Computed values

cubic double perovskite Ba2CaO6Os, (111) biaxial strain, ε∥ = +2.25%, ε⊥ = 0 | revPBE | total magnetic moment per atom: 0.20 Bohr magnetons per atom
CoPd3B2 (space group Fmm2), on the lattice of CoNi3B2 | DFT (PBEsol) | total magnetic moment per atom: 0.00 Bohr magnetons per atom